Ca3SbBr2Cl (P4/mmm) was studied in WC (remark: doubtful: it includes the strain energy of another functional's geometry), where its ΔH_mix relative to Ca3SbBr3 (Pm-3m) and Ca3SbCl3 (Pm-3m) equals 3.645 meV atom⁻¹.